LiF(100), ligand transfer F* + BF2Cl → Cl* + BF3, which hands Cl to a top Li atom (originally bonded to 5 F), 1.18 nm² cell
functional: RPBE//r2SCAN+rVV10
remark: r2SCAN+rVV10 missed its lab check on barriers; a lower path may exist; the product has a lower form; the saddle may be that of another motion
overall barrier height with desorption, max(Ej − Ei) for state j after state i: 1.41 eV

diffusion of subsurface B toward the Nb(110) surface, boron at 1.6 atoms/nm², resurfacing from the most favorable site at most 2.15 Å deep to the most favorable surface site
functional: rev-vdW-DF2
remark: not checked against measurements
overall energy barrier without zero-point correction: 0.95 eV
ZPE-corrected barrier minus uncorrected barrier: -0.04 eV
ν0(300 °C): 9.4e+12 s⁻¹

(110) surface of RuAl with 6.0 terrace Cl per nm², etch step *RuCl3 + *Cl → RuCl4(g) (the Ru is an adatom, and takes Cl from the terrace), 1.00 nm² slab cell
functional: r2SCAN+rVV10
remark: not checked against measurements; a structure isn't fully relaxed; its electronic state is in doubt; r2SCAN+rVV10's magnetism here may be an artefact; the open-shell product is less sure; the saddle may be that of another motion
overall barrier height with desorption, max(Ej − Ei) for state j after state i: 5.35 eV

α-AlF3(01-12) at its fivefold site, ligand transfer F* + Zn(C2H5)2 → C2H5* + ZnF(C2H5), which hands C2H5 to a top Al atom (originally bonded to 5 F), 1.92 nm² cell
functional: HSE06-D3(BJ)//r2SCAN+rVV10
remark: r2SCAN+rVV10 missed its lab check on barriers; a lower path may exist; the product has a lower form
overall barrier height with desorption, max(Ej − Ei) for state j after state i: 2.93 eV

B diffusion into the Co/Si-terminated CoSi2(110) surface, B coverage 1.2 atoms/nm², from the most stable surface site to the most stable subsurface site up to 2.15 Å deep
functional: rev-vdW-DF2
remark: not checked against measurements
overall energy barrier without zero-point correction: 0.39 eV
ZPE-corrected barrier minus uncorrected barrier: -0.03 eV
ν0(300 °C): 8.6e+12 s⁻¹

Ti(0001) with 3.4×10¹⁴ cm⁻² F adsorbed on the terrace, etch step *TiF + *F → TiF2(g) (the Ti is an adatom, and takes F from the terrace), 1.19 nm² slab cell
functional: RPBE//r2SCAN+rVV10
remark: not checked against measurements; its electronic state is in doubt; r2SCAN+rVV10's magnetism here may be an artefact; the open-shell product is less sure
overall barrier height with desorption, max(Ej − Ei) for state j after state i: 3.21 eV

surface-fluorinated β-Ga2O3(010), 11.6 F nm⁻², ligand transfer F* + TiBr4 → Br* + TiFBr3, which hands Br to a top Ga atom (originally bonded to 3 F and 2 O), 1.37 nm² slab cell
functional: HSE06-D3(BJ)//r2SCAN+rVV10
remark: r2SCAN+rVV10 missed its lab check on barriers; a higher saddle may lie on the way; a more strongly bound state lies off this path; the surface is metastable, as it has a lower form
overall barrier height with desorption, max(Ej − Ei) for state j after state i: 0.75 eV

fluorine-terminated m-HfO2(-111) with a F surface density of 18.3 nm⁻², ligand transfer F* + Al(C2H5)3 → C2H5* + AlF(C2H5)2, which hands C2H5 to a top Hf atom (originally bonded to 5 F and 3 O), 1.31 nm² slab cell
functional: HSE06-D3(BJ)//r2SCAN+rVV10
remark: r2SCAN+rVV10 missed its lab check on barriers; a higher saddle may lie on the way; a more strongly bound state lies off this path; the starting site has a lower form; the surface is metastable, as it has a lower form
overall barrier height with desorption, max(Ej − Ei) for state j after state i: 1.87 eV

diffusion of subsurface F toward the Si-terminated ZrSi2(021) surface, axes c < a < b, the most weakly bound atom of an adsorbed layer of 9.8 F atoms/nm² (6 per cell), with the others left on the surface, from its most stable site up to 2.58 Å deep to that on the surface
functional: BEEF-vdW on rescaled rev-vdW-DF2 geometries
remark: not checked against measurements; metastable, as a structure with a displaced host atom lies lower; a whole plane shifted sideways, so it may depend on the slab's size; a lower minimum on the inner side makes the barrier from there higher; the saddle leads to a state with another adatom moved
overall energy barrier without zero-point correction: 1.21 eV

O diffusion toward the bulk at the Ru(10-11) surface, most weakly bound atom of a 15.1 atoms/nm² O adlayer (10 per cell), the rest remaining adsorbed, from its most stable subsurface site within 2.15 Å of the surface to its most stable site at a depth of 2.15–4.3 Å
functional: RPBE on rescaled rev-vdW-DF2 geometries
remark: not checked against measurements
overall energy barrier without zero-point correction: 2.14 eV

fluorinated wurtzite ZnO(10-10), with 11.9 F per nm², ligand transfer F* + SiHCl3 → Cl* + SiHFCl2, which hands Cl to a top Zn atom (originally bonded to 4 F and 1 O), 1.34 nm² cell
functional: RPBE//r2SCAN+rVV10
remark: r2SCAN+rVV10 missed its lab check on barriers; a higher saddle may lie on the way; a more strongly bound state lies off this path; includes a rearrangement after desorption; the saddle covers only a later part of the step; the surface is metastable, as it has a lower form
overall barrier height with desorption, max(Ej − Ei) for state j after state i: 1.91 eV

diffusion of subsurface S toward the Si-terminated IrSi(011) surface, axes b < a < c, 1.3 S atoms/nm², from its most stable site 2.15 to 4.3 Å deep to that up to 2.15 Å deep
functional: RPBE on rescaled rev-vdW-DF2 geometries
remark: not checked against measurements; a whole plane shifted sideways, so it may depend on the slab's size
overall energy barrier without zero-point correction: 1.41 eV

hydroxylated bixbyite Y2O3(111), with 3.1 bridging OH per nm², reaction O-H* + TiCl4 → O-TiCl3* + HCl (first ligand exchange), 1.94 nm² cell
functional: HSE06-D3(BJ)//r2SCAN+rVV10
remark: r2SCAN+rVV10 missed its lab check on barriers; a lower path may exist; other bonds change too
overall kinetic barrier for reaction and desorption (largest cumulative climb between any state and a later one): 1.15 eV

outward diffusion of B at the Si-terminated tetragonal WSi2(112) surface, 1.2 B atoms/nm², from its most stable site 2.15 to 4.3 Å deep to that up to 2.15 Å deep
functional: RPBE on rescaled rev-vdW-DF2 geometries
remark: not checked against measurements; a lower route may have been missed; the saddle leads to a state with a displaced host atom
overall energy barrier without zero-point correction: 0.88 eV

hydroxyl-covered α-Al2O3(0001) surface bearing 15.3 bridging OH groups nm⁻², reaction O-H* + Ga2Cl6 → O-Ga2Cl5* + HCl (first ligand exchange), in-plane supercell area 1.37 nm²
functional: rev-vdW-DF2//r2SCAN+rVV10
remark: r2SCAN+rVV10 missed its lab check on barriers; a barrierless path may exist; a higher saddle may lie on the way; other bonds change too; the path ends above the lowest product, and the step's own rise may be far lower
overall kinetic barrier for reaction and desorption (largest cumulative climb between any state and a later one): 1.29 eV

F diffusion toward the bulk at the Mo(111) surface, 5.8 fluorine adatoms per square nanometer (3 per cell), all left on the surface but the most weakly bound, which moves from its best surface site to its best buried site no deeper than 2.15 Å
functional: r2SCAN+rVV10 on rescaled rev-vdW-DF2 geometries
remark: not checked against measurements; metastable, as a structure with another adatom moved lies lower; a lower route may have been missed
overall energy barrier without zero-point correction: 5.93 eV